HSE predicts that sillenite-type Bi12O20V has a theoretical band gap of 0.00 eV.